PBEsol run on wurtzite CdTe(11-20) surface, 4.7 Å film (remark: doubtful: it includes the strain energy of another functional's geometry) finished: surface energy = 0.22 J/m²